First-principles data

rhombohedral HfCaO<sub>3</sub> (11-20) (R-3), 5.5 Å thick / AM05 (remark: doubtful: it includes the strain energy of another functional's geometry) / surface energy 1.2 J m⁻²
hexagonal AlAu<sub>2</sub>Zr (10-10) (P6<sub>3</sub>/mmc), 3.8 Å thick / DFT-r2SCAN / surface energy 1.8 J m⁻²
orthorhombic Sn<sub>7</sub>Y<sub>3</sub> (100) (Cmmm), 8.7 Å thick / DFT (LDA) (remark: doubtful: it includes the strain energy of another functional's geometry) / surface energy 1.0 J m⁻²
AgBi2S3Cl (P21/m), (010) surface, 9.9 Å film / DFT (LDA) (remark: doubtful: it includes the strain energy of another functional's geometry) / surface energy 0.7 J m⁻²